{"compound": "ZrPd2P2", "space_group": "P-3m1", "method": "DFT-PBEsol", "resistivity times mean free path, ρλ (in the basal plane) [10⁻¹⁶ Ω m²]": 9.666, "resistivity times mean free path, ρλ (along c) [10⁻¹⁶ Ω m²]": 7.870, "Poisson's ratio (Hill average)": 0.333, "longitudinal speed of sound in a polycrystal [km/s]": 5.702, "transverse speed of sound in a polycrystal [km/s]": 2.853, "elastic Debye temperature [K]": 377.1}
{"compound": "rhombohedral La2Rh3Pt", "space_group": "R-3m, #166", "method": "DFT-PBEsol", "resistivity times mean free path, ρλ (in the basal plane) [10⁻¹⁶ Ω m²]": 15.71, "resistivity times mean free path, ρλ (along c) [10⁻¹⁶ Ω m²]": 14.88, "Poisson's ratio (Hill average)": 0.342, "longitudinal speed of sound in a polycrystal [km/s]": 4.449, "transverse speed of sound in a polycrystal [km/s]": 2.179, "elastic Debye temperature [K]": 275.9}
{"compound": "BaPdAs", "space_group": "P-6m2", "method": "DFT-PBEsol", "resistivity times mean free path, ρλ (in the basal plane) [10⁻¹⁶ Ω m²]": 12.23, "resistivity times mean free path, ρλ (along c) [10⁻¹⁶ Ω m²]": 79.90}
{"compound": "tetragonal TiNbMoSi", "space_group": "P4mm, #99", "system": "with the lattice vectors of TiNbMoGa", "method": "DFT-r2SCAN", "resistivity times mean free path, ρλ (in the basal plane) [10⁻¹⁶ Ω m²]": 11.29, "resistivity times mean free path, ρλ (along c) [10⁻¹⁶ Ω m²]": 14.04}
{"compound": "tetragonal TiPd3", "space_group": "I4/mmm, #139", "method": "DFT-PBEsol", "resistivity times mean free path, ρλ (in the basal plane) [10⁻¹⁶ Ω m²]": 15.38, "resistivity times mean free path, ρλ (along c) [10⁻¹⁶ Ω m²]": 13.79}
{"compound": "trigonal LiAgCu", "space_group": "P3m1, #156", "system": "with the lattice vectors of PdAgCu", "method": "r2SCAN+D3(BJ)", "resistivity times mean free path, ρλ (in the basal plane) [10⁻¹⁶ Ω m²]": 7.382, "resistivity times mean free path, ρλ (along c) [10⁻¹⁶ Ω m²]": 16.09}
{"compound": "rhombohedral BaPt2Ni", "space_group": "R-3m, #166", "system": "with the lattice vectors of BaIr2Ni", "method": "DFT-PBEsol", "resistivity times mean free path, ρλ (in the basal plane) [10⁻¹⁶ Ω m²]": 7.431, "resistivity times mean free path, ρλ (along c) [10⁻¹⁶ Ω m²]": 93.01}
{"compound": "tetragonal Ti3InAl2", "space_group": "P4/mmm, #123", "method": "DFT-PBEsol", "resistivity times mean free path, ρλ (in the basal plane) [10⁻¹⁶ Ω m²]": 8.150, "resistivity times mean free path, ρλ (along c) [10⁻¹⁶ Ω m²]": 29.97, "Poisson's ratio (Hill average)": 0.250, "longitudinal speed of sound in a polycrystal [km/s]": 6.354, "transverse speed of sound in a polycrystal [km/s]": 3.669, "elastic Debye temperature [K]": 474.9}
{"compound": "HfRh2Cu", "space_group": "P4/mmm", "method": "DFT-r2SCAN", "resistivity times mean free path, ρλ (in the basal plane) [10⁻¹⁶ Ω m²]": 9.481, "resistivity times mean free path, ρλ (along c) [10⁻¹⁶ Ω m²]": 16.87}
{"compound": "tetragonal RhZn2Ga", "space_group": "P4/mmm, #123", "system": "with the lattice vectors of RhCu2Ga", "method": "DFT-PBEsol", "resistivity times mean free path, ρλ (in the basal plane) [10⁻¹⁶ Ω m²]": 7.945, "resistivity times mean free path, ρλ (along c) [10⁻¹⁶ Ω m²]": 7.722}
{"compound": "tetragonal TiAuSi2", "space_group": "P4/mmm, #123", "system": "with the lattice vectors of TiAuAl2", "method": "DFT-r2SCAN", "resistivity times mean free path, ρλ (in the basal plane) [10⁻¹⁶ Ω m²]": 11.53, "resistivity times mean free path, ρλ (along c) [10⁻¹⁶ Ω m²]": 9.858}
{"compound": "TaAgAl", "space_group": "I4mm", "system": "on the lattice of TaPtAl", "method": "r2SCAN+D3(BJ)", "resistivity times mean free path, ρλ (in the basal plane) [10⁻¹⁶ Ω m²]": 11.10, "resistivity times mean free path, ρλ (along c) [10⁻¹⁶ Ω m²]": 29.03}
{"compound": "trigonal SrMgZn2Si2", "space_group": "P-3m1, #164", "method": "DFT-PBEsol", "resistivity times mean free path, ρλ (in the basal plane) [10⁻¹⁶ Ω m²]": 26.86, "resistivity times mean free path, ρλ (along c) [10⁻¹⁶ Ω m²]": 40.91, "Poisson's ratio (Hill average)": 0.263, "longitudinal speed of sound in a polycrystal [km/s]": 4.939, "transverse speed of sound in a polycrystal [km/s]": 2.802, "elastic Debye temperature [K]": 344.8}
{"compound": "L1₁-ordered PtCu", "method": "N12", "resistivity times mean free path, ρλ (in the basal plane) [10⁻¹⁶ Ω m²]": 6.735, "resistivity times mean free path, ρλ (along c) [10⁻¹⁶ Ω m²]": 15.34}
{"compound": "MoRh3Zn2", "space_group": "P4/mmm", "method": "DFT-PBEsol", "resistivity times mean free path, ρλ (in the basal plane) [10⁻¹⁶ Ω m²]": 6.785, "resistivity times mean free path, ρλ (along c) [10⁻¹⁶ Ω m²]": 13.79, "Poisson's ratio (Hill average)": 0.307, "longitudinal speed of sound in a polycrystal [km/s]": 5.734, "transverse speed of sound in a polycrystal [km/s]": 3.026, "elastic Debye temperature [K]": 422.7}
{"compound": "alpha-Ti", "method": "vdW-DF-cx", "resistivity times mean free path, ρλ (in the basal plane) [10⁻¹⁶ Ω m²]": 12.39, "resistivity times mean free path, ρλ (along c) [10⁻¹⁶ Ω m²]": 10.04}
{"compound": "Au2AgAl", "space_group": "P4/mmm", "system": "on the lattice of Au2AgZn", "method": "DFT-r2SCAN", "resistivity times mean free path, ρλ (in the basal plane) [10⁻¹⁶ Ω m²]": 9.778, "resistivity times mean free path, ρλ (along c) [10⁻¹⁶ Ω m²]": 11.13}
{"compound": "NiCo2Sn2", "space_group": "P3m1", "method": "DFT-PBEsol", "resistivity times mean free path, ρλ (in the basal plane) [10⁻¹⁶ Ω m²]": 9.735, "resistivity times mean free path, ρλ (along c) [10⁻¹⁶ Ω m²]": 21.30, "Poisson's ratio (Hill average)": 0.314, "longitudinal speed of sound in a polycrystal [km/s]": 5.191, "transverse speed of sound in a polycrystal [km/s]": 2.704, "elastic Debye temperature [K]": 365.7}
{"compound": "tetragonal TiTaNbRu3", "space_group": "P4mm, #99", "method": "DFT-PBEsol", "resistivity times mean free path, ρλ (in the basal plane) [10⁻¹⁶ Ω m²]": 9.870, "resistivity times mean free path, ρλ (along c) [10⁻¹⁶ Ω m²]": 7.772, "Poisson's ratio (Hill average)": 0.332, "longitudinal speed of sound in a polycrystal [km/s]": 5.656, "transverse speed of sound in a polycrystal [km/s]": 2.835, "elastic Debye temperature [K]": 383.4}
{"compound": "tetragonal NiAlCu2", "space_group": "I-4m2, #119", "method": "DFT-r2SCAN", "resistivity times mean free path, ρλ (in the basal plane) [10⁻¹⁶ Ω m²]": 8.196, "resistivity times mean free path, ρλ (along c) [10⁻¹⁶ Ω m²]": 6.251}
{"compound": "tetragonal BaAgO2", "space_group": "P4/mmm, #123", "method": "DFT-r2SCAN", "resistivity times mean free path, ρλ (in the basal plane) [10⁻¹⁶ Ω m²]": 16.04, "resistivity times mean free path, ρλ (along c) [10⁻¹⁶ Ω m²]": 2545}
{"compound": "rhombohedral V2CGe", "space_group": "R-3m, #166", "method": "DFT-r2SCAN", "resistivity times mean free path, ρλ (in the basal plane) [10⁻¹⁶ Ω m²]": 6.592, "resistivity times mean free path, ρλ (along c) [10⁻¹⁶ Ω m²]": 8.129}
{"compound": "rhombohedral Nb2GaC", "space_group": "R3m, #160", "method": "DFT-r2SCAN", "resistivity times mean free path, ρλ (in the basal plane) [10⁻¹⁶ Ω m²]": 9.825, "resistivity times mean free path, ρλ (along c) [10⁻¹⁶ Ω m²]": 37.26}
{"compound": "tetragonal TaNi2B2", "space_group": "I4/mmm, #139", "method": "DFT-PBEsol", "resistivity times mean free path, ρλ (in the basal plane) [10⁻¹⁶ Ω m²]": 12.30, "resistivity times mean free path, ρλ (along c) [10⁻¹⁶ Ω m²]": 5.808, "Poisson's ratio (Hill average)": 0.249, "longitudinal speed of sound in a polycrystal [km/s]": 6.959, "transverse speed of sound in a polycrystal [km/s]": 4.021, "elastic Debye temperature [K]": 627.4}